Simulation summary

Na2BaSrSb2 [P-4m2]; PET-OMAD-S (machine-learned potential); lowest Γ-point phonon frequency excluding acoustic modes (imaginary reported as negative): 48.03 1/cm